Simulation summary

monoclinic HfO₂, Ni_{Hf} center, charge +2, spin 1, about C1 symmetry, nucleus: O with 1 Ni at 1.94 Å and 2 Hf at 2.33 to 2.48 Å, with the most spin | HSE06 hybrid DFT (remark: a lower, rearranged state exists) | ¹⁷O principal hyperfine coupling constant (smallest in magnitude): 31.2 MHz | ¹⁷O HFC principal value A_ii (second largest in magnitude): 33.7 MHz | ¹⁷O A-tensor eigenvalue of largest magnitude: -160 MHz | A_iso^core(¹⁷O): 61.5 MHz
alpha-quartz SiO2 (P3221), F on O's site next to interstitial F, charge -1, spin 1/2, about C1 symmetry, nucleus: O with 2 Si at 1.60 to 1.69 Å, 3.41 Å from the atom with the most spin | HSE06 hybrid DFT (remark: this charge is never the stable one) | ¹⁷O principal hyperfine coupling constant (smallest in magnitude): -12.4 MHz | ¹⁷O HFC principal value A_ii (second largest in magnitude): -12.5 MHz | ¹⁷O A-tensor eigenvalue of largest magnitude: -19.5 MHz | A_iso^core(¹⁷O): 1.41 MHz